## BaNb2O6 (Pbam, orthorhombic)
r²SCAN results
density: 5.57 g/cm³
energy above competing phases: -51 meV/atom
cohesive energy: 6.67 eV/atom
lab value: BaNb2O6 (orthorhombic): density 5.44 g/cm³ (298 K)

## (001)-oriented RbYS4 surface (P4/nbm, tetragonal)
r2SCAN+rVV10 results
surface energy: 0.50 J/m2

## Pd5Ag2Sn (I4/mmm), (116) surface
r²SCAN results
surface energy: 1.39 J/m2

## chalcopyrite CdSnP2
HSE06 with spin-orbit coupling results
excess of the least direct gap over the band gap by HSE06 with spin-orbit coupling: 0.00 eV
narrowing of HSE06's band gap by spin-orbit coupling: 0.01 eV

## Ag7AuAl8O16 (P-6m2, hexagonal)
HSE results
energy of formation: -2.02 eV/atom

## (2-1-12)-oriented Hf6CO surface (P-31c, trigonal)
r2SCAN+rVV10 results
work function: 4.07 eV

## (110)-oriented Sn5S6 surface (C2/m, monoclinic)
r2SCAN+rVV10 results
work function: 4.60 eV

## (10-10)-oriented LaCu5Sn surface (P63/mmc, hexagonal)
r²SCAN results
adsorption energy of whole H2 in r2SCAN: -0.12 eV